We ran HSE06 on BeFe2Si (space group P4/mmm) (remark: doubtful: it relaxed to a cell whose proportions differ from the given one's by over 8%) and found that its density of states within about 0.2 eV of the Fermi level is 0.369 states/eV per atom, its spin polarisation near the Fermi level is -35.50 %, its elastic constant C11 is 62.15 GPa, its elastic constant C12 is 155.1 GPa, its elastic constant C13 is 37.88 GPa and its elastic constant C33 is 318.1 GPa.